According to r2SCAN meta-GGA, MnPtCuNi$_5$ in #47 has a density of states within about 0.2 eV of the Fermi level of 0.829 states/eV per atom, a spin polarisation near the Fermi level of -60.54 % and a largest spin moment on one atom of 3.687 μB.
According to PBE+D3(BJ), 1T-TaS$_2$ in #164 has a density of states within about 0.2 eV of the Fermi level of 0.465 states/eV per atom, a mean Fermi velocity of 5.598 10⁵ m/s, a shear modulus (Hill average) of 41.03 GPa, a Young's modulus (Hill average) of 97.85 GPa, an elastic constant C11 of 184.5 GPa and an elastic constant C12 of 31.57 GPa.
At the DFT (PBE) level, Hf$_3$TiN$_4$ in #221 ((001) plane strained biaxially by +1.5%) shows a density of states within about 0.2 eV of the Fermi level of 0.408 states/eV per atom, an energy relative to the unstrained cell of 8.483 meV/atom and a mean in-plane stress, positive in tension of 8.316 GPa.
According to DFT (PBEsol), TaNiAl$_2$ in #139 has a density of states within about 0.2 eV of the Fermi level of 0.822 states/eV per atom and a mean Fermi velocity of 2.680 10⁵ m/s.
At the WC level, CSi$_7$ in #6 shows a density of states within about 0.2 eV of the Fermi level of 0.076 states/eV per atom.
According to WC, Zn$_5$Sn in #155 (cell parameters taken from Au$_5$Sn) has a density of states within about 0.2 eV of the Fermi level of 0.383 states/eV per atom.
At the DFT-LDA level, La2ScFeO6 in P4/mmm (at 3 GPa) shows a density of states within about 0.2 eV of the Fermi level of 0.410 states/eV per atom and a spin polarisation near the Fermi level of -78.18 %.
At the r2SCAN meta-GGA level, Co2Ni2GeSi3 in Pm shows a density of states within about 0.2 eV of the Fermi level of 0.339 states/eV per atom.
According to TPSS, W$_7$Mo in #115 (+3% uniaxial deformation along [110]) has a density of states within about 0.2 eV of the Fermi level of 0.353 states/eV per atom.
At the r2SCAN+rVV10 level, NdVO3 in Pm-3m (on the lattice of NdCrO3) shows a density of states within about 0.2 eV of the Fermi level of 1.447 states/eV per atom, a spin polarisation near the Fermi level of 99.66 % and a largest spin moment on one atom of 3.083 μB.
According to DFT (PBE), TiCu in #187 has a density of states within about 0.2 eV of the Fermi level of 1.191 states/eV per atom and a mean Fermi velocity of 2.733 10⁵ m/s.
According to DFT (PBE), AgSb$_2$Au in #65 (under 3 GPa) has a density of states within about 0.2 eV of the Fermi level of 0.393 states/eV per atom and a mean Fermi velocity of 11.97 10⁵ m/s.